Formula	System	Theory	Remark	¹⁷O quadrupole coupling C_Q (eQV_zz/h) [MHz]
amorphous InGaZnO4 with a low mass density of 5.24 g cm⁻³	O atom (bonded to 1 Ga and 2 Zn at 1.83 to 1.96 Å), no defects, quench #8	LAK on r2SCAN geometries	such values missed their lab check; a learned potential made the glass	4.37